Computed values

DFT-LDA predicts that the (10-10) surface plane of hexagonal TiSiC2 [P63mc] (5.6 Å film) (remark: doubtful: it includes the strain energy of another functional's geometry) has a surface energy of 2.2 J m-2.

DFT (PBE) predicts that the (100) surface plane of orthorhombic HfTiN [Pmn21] (6.2 Å film) (remark: doubtful: it includes the strain energy of another functional's geometry) has a surface energy of 2.4 J m-2.

MACE-MPA-0 (machine-learned potential) predicts that the (11-20) surface plane of trigonal PdNiBi2 [P-3m1] (4.3 Å film) has a surface energy of 0.6 J m-2.

r²SCAN+rVV10 predicts that the (010) surface plane of orthorhombic iron tetraboride (13.2 Å film) (remark: doubtful: it includes the strain energy of another functional's geometry) has a surface energy of 3.9 J m-2.

DFT (PBE) predicts that the (11-20) surface of CdZn4Se5 [R3m] (8.1 Å film) (remark: doubtful: it includes the strain energy of another functional's geometry) has a surface energy of 0.3 J m-2.

DFT-LDA predicts that the (001) surface plane of orthorhombic Na4ZnCdS4 [I222] (10.9 Å film) (remark: doubtful: it includes the strain energy of another functional's geometry) has a surface energy of 0.4 J m-2.

SCAN gives the (110) surface plane of alpha-cesium chloride [Pm-3m] (14.1 Å film) (remark: doubtful: it includes the strain energy of another functional's geometry) a surface energy of 0.2 J m-2.

PET-OMAD-S (machine-learned potential) predicts that the (100) surface plane of tetragonal Al3Sn [I4/mmm] (8.5 Å film) has a surface energy of 0.7 J m-2.

DFT (PBEsol) gives the (111) surface plane of cubic LaIn3 [Pm-3m] (5.4 Å film) a surface energy of 0.8 J m-2.

MACE-MPA-0 (machine-learned potential) gives the (11-20) surface of Pt2NiCuAl5 [P3m1] (8.1 Å film) a surface energy of 1.1 J m-2.

MACE-MPA-0 (machine-learned potential) predicts that the (110) surface plane of tetragonal Na4H3F [P4/mmm] (12.0 Å film) has a surface energy of 0.3 J m-2.

PET-OMat-S (machine-learned potential) predicts that the (11-20) surface plane of rhombohedral PbSnSeTe [R3m] (4.4 Å film) has a surface energy of 0.2 J m-2.

As measured, the (001) surface of MgO (Fm-3m) has a surface energy of 1.2 J/m² ((001) face, extrapolated to 0 K). WC gives the (001) surface plane of cubic magnesia [Fm-3m] (10.5 Å film) (remark: doubtful: it includes the strain energy of another functional's geometry) a surface energy of 1.0 J m-2.

PET-OMAD-S (machine-learned potential) predicts that the (10-10) surface of YLiSi [P-62m] (12.0 Å film) has a surface energy of 1.4 J m-2.

RPBE gives the (11-20) surface plane of hexagonal CoCu [P-6m2] (7.4 Å film) (remark: doubtful: it includes the strain energy of another functional's geometry) a surface energy of 1.7 J m-2.

DFT (PBEsol) predicts that the (11-20) surface plane of rhombohedral SnCdTe2 [R-3m] (6.5 Å film) has a surface energy of 0.4 J m-2.

DFT (PBE) gives the (001) surface of WMo [Pmmm] (6.7 Å film) (remark: doubtful: it includes the strain energy of another functional's geometry) a surface energy of 3.2 J m-2.

DFT (PBE) predicts that the (001) surface plane of galena (lead(II) sulfide) [Fm-3m] (8.9 Å film) (remark: doubtful: it includes the strain energy of another functional's geometry) has a surface energy of 0.2 J m-2.

Experiment gives Al (Fm-3m) a mean surface energy of 0.98 J/m². DFT (PBE) gives the (110) surface plane of face-centered cubic aluminum (7.1 Å film) (remark: doubtful: it includes the strain energy of another functional's geometry) a surface energy of 1.0 J m-2.

SevenNet-l3i5 (machine-learned potential) gives the (11-20) surface plane of rhombohedral potassium yttrium tetrafluoride [R-3m] (7.9 Å film) a surface energy of 0.4 J m-2.

DFT (PBEsol) predicts that the (110) surface of Rh [Fm-3m] (13.4 Å film) has a surface energy of 2.8 J m-2.

LAK gives the (100) surface plane of orthorhombic magnesium germanium nitride [Pna21] (13.9 Å film) (remark: doubtful: it includes the strain energy of another functional's geometry) a surface energy of 1.8 J m-2.

r2SCAN meta-GGA predicts that the (100) surface plane of tetragonal LaCu2Sn2 [P4/nmm] (4.5 Å film) (remark: doubtful: it includes the strain energy of another functional's geometry) has a surface energy of 1.0 J m-2.

TPSS gives the (100) surface plane of tetragonal Cd5Se4Te [I-4m2] (4.5 Å film) (remark: doubtful: it includes the strain energy of another functional's geometry) a surface energy of 0.2 J m-2.

DFT-LDA gives the (001) surface plane of orthorhombic Sc2InN3 [Immm] (14.4 Å film) (remark: doubtful: it includes the strain energy of another functional's geometry) a surface energy of 3.0 J m-2.

DFT-LDA gives the (010) surface plane of arsenopyrite (iron sulfarsenide) (5.6 Å film) (remark: doubtful: it includes the strain energy of another functional's geometry) a surface energy of 1.7 J m-2.

DFT (PBE) gives the (11-20) surface plane of hexagonal TiNbAlC [P-6m2] (6.2 Å film) a surface energy of 2.5 J m-2.

DFT (PBEsol) gives the (100) surface plane of tetragonal NiAgCu2 [I-4m2] (5.5 Å film) a surface energy of 1.7 J m-2.

DFT (PBEsol) gives the (110) surface plane of CsCl-type ScAl (7.1 Å film) a surface energy of 1.5 J m-2.

r2SCAN meta-GGA predicts that the (001) surface plane of K2NiF4-type Cs2AgF4 [I4/mmm] (14.8 Å film) (remark: doubtful: it includes the strain energy of another functional's geometry) has a surface energy of 0.1 J m-2.

As measured, SiO2 (phase not stated) has a mean surface energy of 0.287 J/m² (surface free energy in vacuo). rev-vdW-DF2 predicts that the (110) surface plane of orthorhombic silicon dioxide [C2221] (4.3 Å film) (remark: doubtful: it includes the strain energy of another functional's geometry) has a surface energy of 0.6 J m-2.

DFT (PBE) predicts that the (100) surface plane of orthorhombic disilicon carbide [Imm2] (9.7 Å film) has a surface energy of 1.5 J m-2.